Computed values

* K4Sn3Se8 (Ccce): DD-r²SCANH with spin-orbit coupling excess of the least direct gap over the band gap by DD-r2SCANH 0.00 eV
* Mg2TeSe (R3m): DD-r²SCANH with spin-orbit coupling excess of the least direct gap over the band gap by DD-r2SCANH 0.00 eV
* tetragonal AgHg2AlSe4 (I-42m): DD-r²SCANH with spin-orbit coupling excess of the least direct gap over the band gap by DD-r2SCANH 0.00 eV
* M-terbium tantalate: DD-r²SCANH (remark: 4f levels left out) excess of the least direct gap over the band gap by DD-r2SCANH 0.18 eV
* Sr2BeSi2O7 (P-421m): DD-r²SCANH with spin-orbit coupling excess of the least direct gap over the band gap by DD-r2SCANH 0.20 eV
* Tl2Cu2Zr3Se8 (C2/m): DD-r²SCANH with spin-orbit coupling excess of the least direct gap over the band gap by DD-r2SCANH 0.10 eV
* NaTaN2 (R-3m): DD-r²SCANH with spin-orbit coupling excess of the least direct gap over the band gap by DD-r2SCANH 0.59 eV
* monoclinic Mg2HgSe3 (Cc): DD-r²SCANH with spin-orbit coupling excess of the least direct gap over the band gap by DD-r2SCANH 0.00 eV
* rhombohedral CdAlAsSe (R3m): DD-r²SCANH with spin-orbit coupling excess of the least direct gap over the band gap by DD-r2SCANH 0.00 eV
* hexagonal LiTaO2 (P63/mmc): DD-r²SCANH with spin-orbit coupling excess of the least direct gap over the band gap by DD-r2SCANH 0.00 eV
* wurtzite cadmium sulphide (P63mc): DD-r²SCANH with spin-orbit coupling excess of the least direct gap over the band gap by DD-r2SCANH 0.00 eV
* monoclinic rubidium tantalate: DD-r²SCANH with spin-orbit coupling excess of the least direct gap over the band gap by DD-r2SCANH 0.10 eV
* tetragonal MgHfN2 (I41/amd): DD-r²SCANH with spin-orbit coupling excess of the least direct gap over the band gap by DD-r2SCANH 0.00 eV
* orthorhombic barium orthoplumbate (Pbam): DD-r²SCANH with spin-orbit coupling excess of the least direct gap over the band gap by DD-r2SCANH 0.26 eV
* Ba3Ga3NbSi2O14 (P321): DD-r²SCANH with spin-orbit coupling excess of the least direct gap over the band gap by DD-r2SCANH 0.10 eV
* trigonal InGeSe3 (P-31m): DD-r²SCANH with spin-orbit coupling excess of the least direct gap over the band gap by DD-r2SCANH 0.34 eV
* trigonal RhSi2O(PO4)3 (P321): DD-r²SCANH with spin-orbit coupling excess of the least direct gap over the band gap by DD-r2SCANH 0.00 eV
* monoclinic Ag2MgSiS4 (Pc): DD-r²SCANH with spin-orbit coupling excess of the least direct gap over the band gap by DD-r2SCANH 0.11 eV
* cubic ZnBe3Te4 (P-43m): DD-r²SCANH with spin-orbit coupling excess of the least direct gap over the band gap by DD-r2SCANH 0.00 eV
* rhombohedral La6UO12 (R-3): DD-r²SCANH with spin-orbit coupling excess of the least direct gap over the band gap by DD-r2SCANH 0.02 eV
* monoclinic Zn2Si2As3P (C2): DD-r²SCANH with spin-orbit coupling excess of the least direct gap over the band gap by DD-r2SCANH 0.00 eV
* elpasolite Cs2NaYBr6: DD-r²SCANH with spin-orbit coupling excess of the least direct gap over the band gap by DD-r2SCANH 0.00 eV
* tetragonal Cu2InGaTe4 (I-4): DD-r²SCANH with spin-orbit coupling excess of the least direct gap over the band gap by DD-r2SCANH 0.00 eV
* tetragonal Cu2GaBSe4 (I-4): DD-r²SCANH with spin-orbit coupling excess of the least direct gap over the band gap by DD-r2SCANH 0.00 eV
* cubic STO: DD-r²SCANH with spin-orbit coupling excess of the least direct gap over the band gap by DD-r2SCANH 0.34 eV
* monoclinic Ca3Ga2P4 (C2/c): DD-r²SCANH with spin-orbit coupling excess of the least direct gap over the band gap by DD-r2SCANH 0.10 eV
* orthorhombic strontium orthostannate (Cmce): DD-r²SCANH with spin-orbit coupling excess of the least direct gap over the band gap by DD-r2SCANH 0.11 eV
* corundum-type Mg4Ta2O9: DD-r²SCANH with spin-orbit coupling excess of the least direct gap over the band gap by DD-r2SCANH 0.00 eV
* Al2CS (I-42d): DD-r²SCANH excess of the least direct gap over the band gap by DD-r2SCANH 0.00 eV
* wurtzite-derived magnesium germanium nitride: DD-r²SCANH with spin-orbit coupling excess of the least direct gap over the band gap by DD-r2SCANH 0.00 eV
* monoclinic LuCuW2O8 (P2/c): DD-r²SCANH with spin-orbit coupling excess of the least direct gap over the band gap by DD-r2SCANH 0.14 eV
* orthorhombic Ti3GeO8 (C222): DD-r²SCANH with spin-orbit coupling excess of the least direct gap over the band gap by DD-r2SCANH 0.00 eV